Crystal & Case & Functional & Remark & Result \\
\hline
amorphous indium gallium zinc oxide with an atomic ratio of In:Ga:Zn = 5:1:6 & O atom (bonded to 1 In and 3 Zn; 3.17 Å from the defect) at interstitial H (charge -1; as H on metal; nearest metals Zn at 1.7 Å, Zn at 1.8 Å, Zn at 2.9 Å, Zn at 2.9 Å and In at 3.1 Å) & HSE06 on r2SCAN geometries & such values missed their lab check; a learned potential made the glass; usually not the lowest form at this charge & C_Q(¹⁷O) 2.57 MHz \\
Ti on free-standing pristine 1L h-BN under +6% biaxial strain (tensile) & at the saddle point for penetration through the sheet & r2SCAN+rVV10 & - & E_def of the sheet 10.11 eV \\